Computed values

formula; space group; case; functional; minimum P–P nearest-neighbor distance [Å]; shortest P–Sc distance [Å]; shortest P–Al distance [Å]; minimum Sc–Sc nearest-neighbor distance [Å]; shortest Sc–Al distance [Å]; minimum Al–Al nearest-neighbor distance [Å]
Al3Sc; Pm-3m; randomly placed P atoms on Al sites, 2.9 per 100 lattice sites, or 4% of the Al sites; PBEsol; 3.26; 2.71; 2.69; 3.63; 2.78; 2.77